Simulation summary

At the transition-state theory on r²SCAN+rVV10 with PBEsol's prefactor level, a single Sn adatom at a triangular-microfacet step edge (B step) on the (111) face of Rh (remark: this method missed its lab check on barriers; the slab's magnetism may be an artefact; only a scale, as the barrier is under 3 kT) shows a terrace diffusion hop rate per path at 400 °C of 1.2e+11 s⁻¹.
According to transition-state theory on r²SCAN+rVV10, a single adatom of Co at a step of type A (square microfacet) on Ag(111) (remark: this method missed its lab check on barriers; only a scale, as the barrier is under 3 kT) has a terrace diffusion hop rate per path at 25 °C of 1.8e+11 s⁻¹, a terrace diffusion hop rate per path at 100 °C of 3e+11 s⁻¹, a terrace diffusion hop rate per path at 250 °C of 5.2e+11 s⁻¹ and a terrace diffusion hop rate per path at 400 °C of 7.1e+11 s⁻¹.
According to transition-state theory on r²SCAN+rVV10, a single adatom of Ni at a step of type A (square microfacet) on Cu(111) (remark: this method missed its lab check on barriers; only a scale, as the barrier is under 3 kT) has a terrace diffusion hop rate per path at 25 °C of 1.9e+11 s⁻¹, a terrace diffusion hop rate per path at 100 °C of 3.1e+11 s⁻¹, a terrace diffusion hop rate per path at 250 °C of 5.4e+11 s⁻¹ and a terrace diffusion hop rate per path at 400 °C of 7.3e+11 s⁻¹.
At the transition-state theory on RPBE with r²SCAN+rVV10's prefactor level, a single Rh adatom at a triangular-microfacet step edge (B step) on the (111) face of Ir (remark: the same calculation in r2SCAN+rVV10 missed its lab check on barriers) shows a terrace diffusion hop rate per path at 25 °C of 2.6e+08 s⁻¹, a terrace diffusion hop rate per path at 100 °C of 1.6e+09 s⁻¹, a terrace diffusion hop rate per path at 250 °C of 1.3e+10 s⁻¹ and a terrace diffusion hop rate per path at 400 °C of 3.9e+10 s⁻¹.
At the transition-state theory on PBEsol with r²SCAN+rVV10's prefactor level, a single Pd adatom at a triangular-microfacet step edge (B step) on the (111) face of Al (remark: the same calculation in r2SCAN+rVV10 missed its lab check on barriers; the adatom is metastable, as it's lower once it enters or rearranges the surface) shows a terrace diffusion hop rate per path at 25 °C of 8.8e+10 s⁻¹.
According to transition-state theory on RPBE with PBEsol's prefactor, a single Ru adatom at an A step (with a square microfacet), with W in every third site of its edge, of Ru(0001) (remark: the same calculation in r2SCAN+rVV10 missed its lab check on barriers; the added element's arrangement is assumed) has a terrace diffusion hop rate per path at 25 °C of 40 s⁻¹, a terrace diffusion hop rate per path at 100 °C of 6200 s⁻¹, a terrace diffusion hop rate per path at 250 °C of 2e+06 s⁻¹ and a terrace diffusion hop rate per path at 400 °C of 4.9e+07 s⁻¹.
According to transition-state theory on RPBE with r²SCAN+rVV10's prefactor, a single adatom of Cu at a step of type A (square microfacet) on Mg(0001) (remark: the same calculation in r2SCAN+rVV10 missed its lab check on barriers; the adatom is metastable, as it's lower once it enters or rearranges the surface; only a scale, as the barrier is under 3 kT) has a terrace diffusion hop rate per path at 25 °C of 5.1e+11 s⁻¹, a terrace diffusion hop rate per path at 100 °C of 6e+11 s⁻¹, a terrace diffusion hop rate per path at 250 °C of 7.3e+11 s⁻¹ and a terrace diffusion hop rate per path at 400 °C of 8.1e+11 s⁻¹.
At the transition-state theory on PBEsol with r²SCAN+rVV10's prefactor level, Zr adatom at a close-packed Pt(100) step (remark: the same calculation in r2SCAN+rVV10 missed its lab check on barriers; the adatom is metastable, as it's lower once it enters or rearranges the surface) shows a terrace diffusion hop rate per path at 25 °C of 4.3e-12 s⁻¹, a terrace diffusion hop rate per path at 100 °C of 2.7e-07 s⁻¹, a terrace diffusion hop rate per path at 250 °C of 0.077 s⁻¹ and a terrace diffusion hop rate per path at 400 °C of 83 s⁻¹.
According to transition-state theory on RPBE with r²SCAN+rVV10's prefactor, a single adatom of Mo at a step of type A (square microfacet) on Au(111) (remark: the same calculation in r2SCAN+rVV10 missed its lab check on barriers; the adatom is metastable, as it's lower once it enters or rearranges the surface; only a scale, as the barrier is under 3 kT) has a terrace diffusion hop rate per path at 250 °C of 1.1e+11 s⁻¹ and a terrace diffusion hop rate per path at 400 °C of 2e+11 s⁻¹.
At the transition-state theory on RPBE with PBEsol's prefactor level, a single adatom of Zn at a step of type A (square microfacet) on Pd(111) (remark: the same calculation in r2SCAN+rVV10 missed its lab check on barriers; the slab's magnetism may be an artefact; only a scale, as the barrier is under 3 kT) shows a terrace diffusion hop rate per path at 250 °C of 2e+11 s⁻¹ and a terrace diffusion hop rate per path at 400 °C of 3.4e+11 s⁻¹.
According to transition-state theory on RPBE with PBEsol's prefactor, a single Ni adatom at a triangular-microfacet step edge (B step) on the (0001) face of Zr (remark: the same calculation in r2SCAN+rVV10 missed its lab check on barriers; the adatom is metastable, as it's lower once it enters or rearranges the surface; the program warned about an electronic state; the slab's magnetism may be an artefact; only a scale, as the barrier is under 3 kT) has a terrace diffusion hop rate per path at 400 °C of 1.8e+11 s⁻¹.
According to transition-state theory on RPBE with r²SCAN+rVV10's prefactor, a single Ag adatom at a triangular-microfacet step edge (B step) on the (0001) face of Zn (remark: the same calculation in r2SCAN+rVV10 missed its lab check on barriers; only a scale, as the barrier is under 3 kT) has a terrace diffusion hop rate per path at 25 °C of 6.2e+11 s⁻¹, a terrace diffusion hop rate per path at 100 °C of 7.2e+11 s⁻¹, a terrace diffusion hop rate per path at 250 °C of 8.4e+11 s⁻¹ and a terrace diffusion hop rate per path at 400 °C of 9.2e+11 s⁻¹.
At the transition-state theory on RPBE level, a single adatom of Nb at a step of type A (square microfacet) on Ni(111) (remark: the same calculation in r2SCAN+rVV10 missed its lab check on barriers; the adatom is metastable, as it's lower once it enters or rearranges the surface) shows a terrace diffusion hop rate per path at 25 °C of 8.8e+10 s⁻¹.
According to transition-state theory on r²SCAN+rVV10 with PBEsol's prefactor, Sb adatom at a close-packed V(110) step (remark: this method missed its lab check on barriers) has a terrace diffusion hop rate per path at 25 °C of 4.1e+06 s⁻¹, a terrace diffusion hop rate per path at 100 °C of 5.3e+07 s⁻¹, a terrace diffusion hop rate per path at 250 °C of 1e+09 s⁻¹ and a terrace diffusion hop rate per path at 400 °C of 5.1e+09 s⁻¹.
At the transition-state theory on PBEsol level, Co adatom at a close-packed Nb(110) step (remark: the same calculation in r2SCAN+rVV10 missed its lab check on barriers; functionals disagree on its spin) shows a terrace diffusion hop rate per path at 25 °C of 220000 s⁻¹, a terrace diffusion hop rate per path at 100 °C of 5.5e+06 s⁻¹, a terrace diffusion hop rate per path at 250 °C of 2.2e+08 s⁻¹ and a terrace diffusion hop rate per path at 400 °C of 1.7e+09 s⁻¹.
At the transition-state theory on RPBE with r²SCAN+rVV10's prefactor level, Al adatom at a close-packed W(110) step (remark: the same calculation in r2SCAN+rVV10 missed its lab check on barriers) shows a terrace diffusion hop rate per path at 25 °C of 3400 s⁻¹, a terrace diffusion hop rate per path at 100 °C of 240000 s⁻¹, a terrace diffusion hop rate per path at 250 °C of 3e+07 s⁻¹ and a terrace diffusion hop rate per path at 400 °C of 4.3e+08 s⁻¹.